Calculations on a Zn atom (bonded to 6 O; to 5 O without the defect; 2.55 Å from the defect) at interstitial H (charge -1; as a hydroxyl; nearest metals Ga at 2.4 Å, Zn at 2.6 Å, In at 2.8 Å, Ga at 3.0 Å and Ga at 3.1 Å) in amorphous indium gallium zinc oxide with an atomic ratio of In:Ga:Zn = 2:3:1 with LAK on r2SCAN geometries (remark: such values missed their lab check; a learned potential made the glass; metals trap two of the electrons, and in HSE06 such forms are almost never as stable as charge +1; includes a lasting rearrangement of the glass) yield a ⁶⁷Zn quadrupolar coupling constant C_Q of 15.4 MHz.